Calculated properties

With r2SCAN meta-GGA, we obtain for the recoil ejection of MgF from the surface of fluorinated MgO(111), with 13.1 bridging F per nm² (kick along the outward normal to the group MgF as a whole with ligands that it shared with its neighbours, which has 3 Mg-O, 2 Mg-F and 2 F-Mg bonds to the surface and whose Mg lies 0.96 Å below the highest atom, 0.91 nm² cell at 0 K) (remark: on a coarse k-mesh that may miss the band edges) a calculated band gap of the slab (before the kick) of 6.27 eV. With r²SCAN ΔSCF, we obtain for an O atom (of a hydroxyl; neighbours Zn at 2.05 Å (which has 4 O), Zn at 2.06 Å (3 O), Zn at 2.22 Å (4 O); H at 0.975 Å; 0.98 Å from the defect) at an O vacancy holding two H (charge +2; as one H on metal and a hydroxyl; the missing O was bonded to 4 Zn; nearest metals Zn at 2.1 Å, Zn at 2.2 Å, Zn at 2.3 Å, Zn at 2.8 Å and Zn at 3.7 Å) in amorphous Ga-Zn mixed oxide with a molar Ga-to-Zn ratio of 1:5 (remark: a learned potential made the glass; without the cell's charged background, about 0.2 eV higher per unit of positive charge) a core-level O 1s binding-energy shift (relative to its element's mean in the defect-free film) of 1.56 eV. With DFT-LDA, we obtain for t-phase Hf<sub>0.5</sub>Zr<sub>0.5</sub>O<sub>2</sub> (P42/nmc) with 6.25% Mg (cation-site basis) and 3.12% compensating O vacancies (O-site basis) (zero stress, one Hf<sub>15</sub>Zr<sub>15</sub>Mg<sub>2</sub>O<sub>62</sub> special quasirandom structure (SQS)) (remark: the same calculation in r2SCAN+rVV10 missed its lab check) a mean static permittivity (at fixed strain) of 37.9, a lowest principal static permittivity (at fixed strain) of 21.7, a middle principal static permittivity (at fixed strain) of 39.0 and a highest principal static permittivity (at fixed strain) of 53.1. With HISS, we obtain for fluorine interstitial defect in amorphous In-Ga-Zn oxide of metal composition In:Ga:Zn = 3:1:2 (site where it relaxes to a fluoride ion in charge state -1, F coordinated to two In atoms at 2.17 and 2.26 Å, E<sub>F</sub> at the CBM, relative to ½F<sub>2</sub>) (remark: a learned potential made the glass; not checked against measurements; one site in one model) a formation energy (charge -1) of -4.40 eV. Calculations on gaseous GaCl3(NMe3)⁻ (doublet, anion of: trichloro(trimethylamine)gallium) with ωB97X-D3(BJ) yield a Hirshfeld charge on the Ga atom of 0.22 e, a Hirshfeld charge on each Cl atom of -0.40 e, a Hirshfeld charge on the trimethylamine ligand of -0.01 e, a Hirshfeld spin population on the Ga atom of 0.53, a Hirshfeld spin population on each Cl atom of 0.15 and a Hirshfeld spin population on the trimethylamine ligand of 0.02. With rev-vdW-DF2, we obtain for the decomposition of surface-bound C<sub>2</sub>H<sub>4</sub> to surface-bound CH<sub>2</sub>CH and hydrogen adatom on Mo(111) a C-H distance in the transition state (breaking bond) of 1.54 Å, a magnitude of the transition state's imaginary frequency (rigid slab) of 725 cm-1, a net Bader charge on the adsorbate in the transition state of -0.99 e and a zero-point correction to the forward barrier of -0.14 eV. With DD-RSH-CAM, we obtain for the point defect As<sub>O</sub> in alpha-Al<sub>2</sub>O<sub>3</sub> in R-3c (remark: this method missed its lab check on levels) an emission width at 300 K (hole capture at charge -1) of 0.77 eV. Calculations on Al<sub>0.83</sub>Sc<sub>0.17</sub>N (wurtzite), Y content 16.7% of cation sites (zero stress, one Al<sub>32</sub>Sc<sub>8</sub>Y<sub>8</sub>N<sub>48</sub> special quasirandom structure (SQS)) with r2SCAN meta-GGA (remark: the same calculation in r2SCAN+rVV10 missed its lab check) yield an electromechanical coupling kt² of 15.4 %. Calculations on (1,3-cyclohexadiene)(p-cymene)ruthenium adsorbed on AlN(0001) with three NH<sub>2</sub> and one NH<sub>3</sub> per four surface Al atoms (slab cell with a surface area of 1.00 nm²) with transition-state theory on rev-vdW-DF2//r²SCAN+rVV10 (remark: not checked against measurements; crowded by its periodic images; the polar slab has an unscreened field) yield a Arrhenius activation energy of molecular desorption (250 °C) of 0.68 eV, a log10 of the rate constant of molecular desorption in s⁻¹ (150 °C) of 9.8, a log10 of the rate constant of molecular desorption in s⁻¹ (250 °C) of 11.3, a log10 of the rate constant of molecular desorption in s⁻¹ (350 °C) of 12.4 and a log10 of the rate constant of molecular desorption in s⁻¹ (450 °C) of 13.1. Calculations on Mo vacancy next to an sulfur vacancy in free-standing monolayer 2H-MoS<sub>2</sub> with HSE06 hybrid DFT (remark: may be a broken-symmetry spin state; such sites, shapes and spins missed their lab check) yield a net spin moment (charge 0) of 0.0 μB. With DFT (PBEsol), we obtain for the band of the Si-H stretch of SiH bonded to two Si (one mode per cell) at the reacting site after the step Cl* + H* → HCl(g) (with both atoms from the first of two neighbouring top atoms that aren't dimerised (SiH-Cl and SiH-H); each site atom also has an outer H) on otherwise H-covered Si(001)-2×1 (2.4 nm² cell) (remark: not checked against measurements; the product may have lower forms; rough, from few k-points) an infrared intensity (per cell, summed over both in-plane directions) of 8.8 km/mol. With ωB97M-V/C-PCM//B3LYP-D4, we obtain for the aqueous oxidation of the Ge-Ge bond of Ge(GeH3)(OH)2-GeH3 (a cluster model of germanium) by peracetic acid with HF (3 additional explicit water molecules, 1 M preassociated etchant, stepwise oxidation) (remark: this method missed its lab check; probably too high, as this functional overestimates saddles with a long O-O bond) a Gibbs energy of the second transition state relative to the separated reactants (2 Ge-O bonds form, Ge-Ge breaks and O-O breaks, 25 °C) of 93.8 kJ/mol. Calculations on gaseous SiF2(NMe2)⁻ (singlet, anion of: (dimethylamido)difluorosilicon) with ωB97X-D3(BJ) yield a zero-point energy of 2.358 eV. Calculations on the bcc W(001)/W(001) interface with 8.3 × 10¹⁴ F atoms/cm² between the two sides (sequence from the lowest layer up, close-packed atomic rows parallel to each other) with r2SCAN meta-GGA (remark: an idealized interface) yield a net Bader charge per area of the F of -6.1 e/nm². With r²SCAN molecular dynamics, we obtain for one impact of a neutral 6.8 eV Xe atom on bare (111) face of Pt (θ<sub>i</sub> = 30° from the normal, impact parameters b<sub>1</sub> = 1.18 Å and b<sub>2</sub> = 1.58 Å (both top-layer Pt), T<sub>s</sub> = 0 K, depth = 0 at the topmost host atom, negative above) (remark: one trajectory, not a mean) a gain in potential energy (at 369.2 fs) of 1.16 eV. With DD-PBE0, we obtain for O_i in a-InGaZnO<sub>4</sub> (at a site where it rests at charge 0 as a peroxide ion, with O bonded to Ga at 1.96 Å, Zn at 2.07 Å, In at 2.38 Å, and O bonded to Ga at 2.05 Å, Ga at 2.12 Å, In at 2.38 Å) (remark: a learned potential made the glass; not checked against measurements, and a related check on crystals missed; a single hole may be bound too weakly; one site in one model; includes a lasting rearrangement of the glass) an effective correlation energy U of -0.92 eV. With r2SCAN meta-GGA, we obtain for the 90 O atoms in amorphous 2:1:3 indium-gallium-zinc oxide (quenched sample no. 1, free of defects) (remark: not checked against measurements; a learned potential made the glass) a standard deviation over atoms of the initial-state O 1s shift of 0.36 eV, a lowest initial-state O 1s binding-energy shift (relative to their mean) of -1.17 eV and a highest initial-state O 1s binding-energy shift (relative to their mean) of 0.59 eV. Calculations on the gas-phase ion-pair formation e⁻ + SiH2Me2 → SiH2Me⁺ + CH3⁻ + e⁻ with CCSD(T)//ωB97X-D3(BJ) (remark: not checked against measurements) yield a thermochemical threshold energy at 0 K of 11.11 eV. Calculations on gaseous SnO(OH)2 (name: dihydroxooxotin) with ωB97M-V//ωB97X-D3(BJ) (remark: not checked against measurements; spin-contaminated) yield an anion vertical detachment energy of 3.32 eV. With a collision-limit estimate on CCSD(T)//PBE0-D3(BJ), we obtain for the gas-phase reaction GeMe3Br → GeMe2Br + Me (remark: not checked against measurements) a log10 of an upper bound on the high-pressure rate constant in s⁻¹ (200 °C) of -18.2, a log10 of an upper bound on the high-pressure rate constant in s⁻¹ (300 °C) of -11.7 and a log10 of an upper bound on the high-pressure rate constant in s⁻¹ (400 °C) of -7.2. With r²SCAN+rVV10, we obtain for a free-standing (100) film of 6 cation layers cut from antipolar orthorhombic (Pbca) ZrO2 (indexed on a 10.1 × 5.3 × 5.1 Å cell, at -3% biaxial strain, bare) (remark: not checked against measurements) an in-plane stress along the cell's 4.93 Å edge (of the equally strained bulk crystal, positive if tensile) of -11.61 GPa, an in-plane stress perpendicular to the cell's 4.93 Å edge (of the equally strained bulk crystal, positive if tensile) of -13.29 GPa, an in-plane shear stress magnitude along the cell's 4.93 Å edge (of the equally strained bulk crystal) of 0.02 GPa, a surface stress along the cell's 4.93 Å edge (positive if tensile) of 3.35 N/m, a surface stress perpendicular to the cell's 4.93 Å edge (positive if tensile) of 5.00 N/m and a magnitude of the shear surface stress along the cell's 4.93 Å edge of 0.01 N/m. With a collision-limit estimate on r²SCAN-D4//PBE0-D3(BJ), we obtain for the gas-phase reaction GaH2(NH2) → GaH2 + NH2 (remark: not checked against measurements) a log10 of an upper bound on the high-pressure rate constant in s⁻¹ (200 °C) of -23.3, a log10 of an upper bound on the high-pressure rate constant in s⁻¹ (300 °C) of -16.1 and a log10 of an upper bound on the high-pressure rate constant in s⁻¹ (400 °C) of -11.1. Calculations on an In atom (with a share of the trapped electrons; neighbours O at 2.12, 2.17, 2.19, 2.36 and 2.41 Å; nearest metal In at 3.04 Å; 3.37 Å from the defect) at interstitial H (charge -1; as a hydroxyl; nearest metals In at 2.5 Å, In at 2.6 Å, In at 2.7 Å, Zn at 2.8 Å and In at 2.8 Å) in amorphous In-Ga-Zn oxide (In:Ga:Zn = 3:1:1) with LAK ΔSCF on r²SCAN geometries (remark: not checked against measurements; a learned potential made the glass; metals trap two of the electrons, and in HSE06 such forms are almost never as stable as charge +1; includes a lasting rearrangement of the glass; without the cell's charged background, about 0.2 eV higher per unit of positive charge) yield a core-level In 3d binding-energy shift (relative to its element's mean in the defect-free film) of -0.03 eV. Calculations on the reaction IrCp(CO)2* → Ir(CO)2* + (Cp)* on Ir(211) with RPBE//rev-vdW-DF2 (remark: the barrier may be too low, as DFT didn't follow the whole path; it probably has a faster way to split; an earlier saddle may be higher; the top lies below the separated reactants or products) yield an energy of the transition state relative to the gas-phase reactant of -2.82 eV. With r²SCAN+rVV10 on r²SCAN geometries, we obtain for the recoil ejection of SiH2 from the surface of H-terminated Si<sub>0.5</sub>Ge<sub>0.5</sub>(100)-(2×1) (one H per dimer atom) after addition of 0.8 HCl per nm² (whole SiH<sub>2</sub> group kicked along the outward surface normal, 2 Si–Si bonds to the surface, group's Si atom 1.84 Å below the topmost atom, 1.22 nm² cell, 0 K) (remark: not checked against measurements) a frozen-atom removal energy (to take neutral SiH2 far away with every atom frozen) of 5.32 eV. With PBE0-D3(BJ), we obtain for the gas-phase reaction Ge(OiPr)4 + HF → GeF(OiPr)3 + iPrOH (remark: not checked against measurements; the barrier from the reactants' complex may be much higher) an activation enthalpy at 298 K (one step, from separated reactants) of 21.3 kJ/mol and an activation entropy at 298 K and 1 bar (one step, from separated reactants) of -140 J/(mol K). With transition-state theory on rev-vdW-DF2//r²SCAN+rVV10, we obtain for the reaction [C11H19O2]* + Ru(EtCp)2 → EtCp* + [C11H19O2]Ru(EtCp) (Ru(EtCp)2 = bis(ethylcyclopentadienyl)ruthenium) at a full inhibitor layer of 2,2,6,6-tetramethyl-3,5-heptanedione (enol) (bound by Hthd + OH* → C11H19O2* + H2O; 1.4 per nm²) on amorphous SiO<sub>2</sub> with 4.1×10¹⁴ OH/cm² (at a gas pressure of 10 Pa, in a 1.45 nm² simulation cell) (remark: not checked against measurements; a structure isn't fully relaxed; from a constrained structure, not a true saddle; one patch of a glass that a learned potential made; the final products' energy is unknown; the reference layer relaxed to a lower form; the slab has a lower form; with estimated vibrations) a log10 of the net rate per site in s⁻¹, ignoring competing reactions (150 °C) of -91.7, a log10 of the net rate per site in s⁻¹, ignoring competing reactions (250 °C) of -74.8 and a log10 of the net rate per site in s⁻¹, ignoring competing reactions (350 °C) of -63.3. With optB86b-vdW on r²SCAN geometries, we obtain for vacancy-mediated Li diffusion in Al<sub>2</sub>Cu in I4/mcm (occupying the Al lattice site, associated with a missing Al atom) (remark: not checked against measurements; an upper bound; activation energies built on it missed their lab check) a migration barrier (within the (110) plane) of 0.97 eV, a upper bound on the migration barrier (in all three dimensions) of 1.33 eV and a top of the highest hop in which the guest moves (above the lowest guest-vacancy pair) of 0.63 eV. With rev-vdW-DF2, we obtain for cyclo[C(CHCH<sub>2</sub>)CHCHCHCH] adsorbed on RuSi(110) (CsCl structure) with mixed Ru/Si termination a shortest bond from adsorbate C to surface Ru of 2.29 Å and a longest C-C bond length within the adsorbate of 1.48 Å. With PBEsol on rescaled r²SCAN geometries, we obtain for H bound to the W vacancy in W<sub>2</sub>C in P-31m (H coordination: 3 W + 1 C, incl. E<sub>f</sub> of the W vacancy, μ_H from H<sub>2</sub>(g), μ_W from elemental W) (remark: not checked against measurements) a solution energy (without zero-point energy) of 1.63 eV and a solution energy (with zero-point energy from r2SCAN) of 1.69 eV. Calculations on a free-standing (-201) film of 6 cation layers cut from β (C2/m) Ga2O3 (indexed on a 12.2 × 3.0 × 5.8 Å cell, 2×1 cell, with 1 × (3 O replaced by 2 N) on each face per 45 Å² cell) with one-shot HSE06 on r²SCAN+rVV10 orbitals and geometries (remark: not checked against measurements) yield a surface energy (mean of both faces, relative to the crystal and free NH3 and H2O at 0 K) of 2.11 J/m², an energy relative to the bulk β (C2/m) phase and free NH3 and H2O at 0 K of 492.5 meV per cation, an energy change from the bare film (per 3 O replaced by 2 N, taking up NH3 and giving off H2O, negative if favorable) of 3.262 eV and a change in ionisation energy from the bare film (from the bulk band edge, mean of both faces) of -0.78 eV. Calculations on AlBr2Cl adsorbed on Al-terminated Al3Ti(110) with RPBE//rev-vdW-DF2 (remark: the same calculation in rev-vdW-DF2 missed its lab check on binding energies) yield a harmonic free energy of adsorption at 10 Pa (200 °C) of 0.07 eV, a harmonic free energy of adsorption at 10 Pa (300 °C) of 0.34 eV and a harmonic free energy of adsorption at 10 Pa (400 °C) of 0.60 eV.